Calculated properties

1. RuScSi (P-62m), (10-11) face, slab: large: r2SCAN adsorption energy E_ads of H at the r2SCAN level -1.02 eV
2. ZnGeSbAs (Cc): r2SCAN+rVV10 atomic volume 25.0 A^3/atom
3. CdK2SiS4 (C2): r2SCAN+rVV10 net magnetic moment μ 0.00 μB/atom
4. SnCa7Si8Te8O48 (P312): r2SCANh crystal density 4.69 g cm⁻³, E_hull (compound itself excluded from the hull) 54 meV/atom
5. Ca15Cu16CrO32 (C2/m): r2SCAN+U (remark: the magnetic order is undecided) net magnetic moment μ 0.05 μB/atom
6. RhLaO3 (Pnma), (100) face: r2SCAN VBM depth below vacuum 4.33 eV
7. wurtzite InSb (P63mc), vanadium at the In position: the study of a defect (r2SCAN+rVV10, against HSE06's band edges) energy of formation of the defect with the Fermi energy at the gap centre, in the growth limit that favours it 1.30 eV
8. SnMgY (P-62m): r2SCAN max. atomic moment 0.28 Bohr magnetons, saturation magnetization 0.13 T, absolute value of the spin polarization at EF 11 %, energy advantage of parallel spin alignment over the best alternative arrangement 7 meV per magnetic atom